According to HISS, interstitial H in amorphous In-Ge-O with an In/Ge atomic ratio of 5/1 (sample #4 (155 atoms), Fermi level at the CBM, relative to ½H<sub>2</sub>) (remark: a learned potential made the glass; not checked against measurements) has an E<sub>f</sub> at the most stable site (q = +1) of -1.04 eV and a minimum formation energy across sites in the -1 charge state, excluding non-hydride configurations at -1 of 0.41 eV.
At the DD-PBE0 level, interstitial H in amorphous In-Si-O with an In/Si atomic ratio of 5/1 (sample #1 (155 atoms), Fermi level at the CBM, relative to ½H<sub>2</sub>) (remark: a learned potential made the glass; not checked against measurements) shows an E<sub>f</sub> at the most stable site (q = +1) of -0.86 eV and a minimum formation energy across sites in the -1 charge state, excluding non-hydride configurations at -1 of 0.13 eV.